Calculated properties

- tetragonal TbS₂ (terbium disulfide) [P4/nmm]: r2SCAN compression modulus 99 GPa
- Ba2In2O5 [C2/m]: r2SCAN compression modulus 81 GPa
- tetragonal ScZr₂InN [P4/mmm]: r2SCAN compression modulus 136 GPa
- monoclinic Ag₃(PO₄)₂ [P2₁/c]: r2SCAN compression modulus 77 GPa
- tetragonal TaCrPt₆ [P4/mmm]: r2SCAN compression modulus 252 GPa
- tetragonal Y₂Rh₂Au [P4/mbm]: r2SCAN compression modulus 117 GPa
- tetragonal Pt₈Te [I4/mmm]: r2SCAN compression modulus 236 GPa
- hexagonal Zr₆IrP₂ [P-62m]: r2SCAN compression modulus 140 GPa
- V4Ge2CN [P-3m1]: r2SCAN compression modulus 153 GPa
- triclinic C₁₂H₁₂F₄O₈Zn [P-1]: r2SCAN+rVV10 compression modulus 17 GPa
- Ag3Bi3ZrSe8 [R-3m]: r2SCAN+rVV10 compression modulus 57 GPa
- cubic AlTi₄S₈ [F-43m]: r2SCAN compression modulus 71 GPa